HSE06 hybrid DFT predicts that the As_{Ta} defect in B-Ta₂O₅ has a FWHM at 300 K of the luminescence from electron capture by a centre of charge +1 of 0.79 eV.